Calculated properties

tetragonal SnGeSi₆ (space group P-42m, no. 111), +2.25% uniaxial strain along [110], other dimensions held; GGA-PBE (remark: without LO-TO splitting); highest phonon wavenumber at q = 0 (without LO–TO splitting) 451 cm-1
ZrSnS₄, ultrathin sheet, +2.4% uniaxial strain in its plane, at right angles to a shortest lattice vector; rev-vdW-DF2 (remark: without LO-TO splitting); highest phonon wavenumber at q = 0 (without LO–TO splitting) 334 cm-1
cubic Eu₂HgAl (space group Fm-3m, no. 225); DFT-LDA; average Fermi velocity 4.446 10⁵ m/s; largest on-site spin moment 7.031 μ_B
tetragonal Pb₃ZrNb₂O₉ (space group P4/mmm, no. 123); GGA-PBEsol; ΔEf -2.24 eV atom⁻¹